Within HSE03, La$_3$Ru$_2$Ge$_3$ (space group C2/m) is found to have a density of states within about 0.2 eV of the Fermi level of 0.423 states/eV per atom. Within DFT-r2SCAN, MgIr$_2$CoC (space group P4/mmm) is found to have a density of states within about 0.2 eV of the Fermi level of 0.287 states/eV per atom, a spin polarisation near the Fermi level of -47.77 %, a shear modulus (Hill average) of 107.6 GPa, a Young's modulus (Hill average) of 278.1 GPa, an elastic constant C11 of 506.7 GPa and an elastic constant C12 of 160.6 GPa. Within DFT-r2SCAN, Rb$_2$TiBr$_5$ (space group P4/mmm) is found to have a density of states within about 0.2 eV of the Fermi level of 0.374 states/eV per atom, a spin polarisation near the Fermi level of 100 % and a largest spin moment on one atom of 0.893 μB. Within DFT-HSE06, hcp Al (space group P63/mmc) (+5.4% shear strain between [0001] and [11-20]) is found to have a density of states within about 0.2 eV of the Fermi level of 0.355 states/eV per atom and a mean Fermi velocity of 16.25 10⁵ m/s. Within r2SCAN+D3(BJ), SnCuO$_2$ (space group P2$_1$/m) is found to have a density of states within about 0.2 eV of the Fermi level of 0.436 states/eV per atom. TiMo$_2$SSe$_5$ (space group P3m1) was studied in r2SCAN+rVV10 (remark: doubtful), where its density of states within about 0.2 eV of the Fermi level equals 0.432 states/eV per atom. Within DFT-PBEsol, Pt$_4$Cu$_3$Al (space group I4/mmm) (+1% biaxial strain in the (001) plane) is found to have a density of states within about 0.2 eV of the Fermi level of 0.373 states/eV per atom, an energy relative to the unstrained cell of 0.808 meV/atom and a mean in-plane stress, positive in tension of 0.871 GPa. Within DFT-HSE06, Hf2TaSe3Te3 (space group P3m1) is found to have a density of states within about 0.2 eV of the Fermi level of 0.308 states/eV per atom. Within DFT (LDA), Nb$_4$Mn (space group I4/m) is found to have a density of states within about 0.2 eV of the Fermi level of 0.913 states/eV per atom. SrPtZnAs$_2$ (space group I-4m2) was studied in MS-B86bl, where its density of states within about 0.2 eV of the Fermi level equals 0.400 states/eV per atom. Within DFT (LDA), VPtSe2Te2 (space group P3m1) is found to have a density of states within about 0.2 eV of the Fermi level of 0.527 states/eV per atom, a spin polarisation near the Fermi level of 71.01 % and a largest spin moment on one atom of 1.402 μB. 1T-TiSe2 (space group P-3m1) (+1.5% uniaxial strain along [1-100]) was studied in vdW-DF, where its density of states within about 0.2 eV of the Fermi level equals 0.270 states/eV per atom, its mean Fermi velocity equals 2.550 10⁵ m/s, its energy relative to the unstrained cell equals 1.590 meV/atom and its uniaxial stress, positive in tension equals 1.386 GPa. Mn$_2$Ni$_4$PtPd (space group Pmmm) (+2.25% biaxial strain in the (001) plane) was studied in MS-PBEl, where its density of states within about 0.2 eV of the Fermi level equals 0.554 states/eV per atom, its spin polarisation near the Fermi level equals -16.43 % and its largest spin moment on one atom equals 3.765 μB. SrAg$_4$ (space group I4/mmm) was studied in DFT-r2SCAN, where its density of states within about 0.2 eV of the Fermi level equals 0.346 states/eV per atom. Within DFT-r2SCAN, Au3AgSn3 (space group Cm) (+1% biaxial strain in the (100) plane, other dimensions held) is found to have a density of states within about 0.2 eV of the Fermi level of 0.356 states/eV per atom, an energy relative to the unstrained cell of 2.257 meV/atom and a mean in-plane stress, positive in tension of 1.575 GPa. Within DFT (LDA), Sc2NO (space group R-3m) is found to have a density of states within about 0.2 eV of the Fermi level of 0.270 states/eV per atom and a mean Fermi velocity of 6.720 10⁵ m/s.